With r2SCAN-D4//ωB97X-D3(BJ), we obtain for the gas-phase dissociation LaCl3(C2H4) → LaCl2(C2H4) + Cl (remark: not checked against measurements) a bond dissociation energy at 0 K of 4.62 eV.

Calculations on the splitting of a free GaH3(OH2) molecule into neutral GaH2(OH2) and H fragments with CCSD(T)//ωB97X-D3(BJ) (remark: not checked against measurements) yield a bond dissociation energy at 0 K of 3.53 eV.